Simulation summary

| Formula | Space group | Case | Method | Volume [Å^3/atom] |
|---|---|---|---|---|
| GaBP2 | P3m1 | +1% biaxial strain in the (0001) plane | DFT-LDA | 15.6 |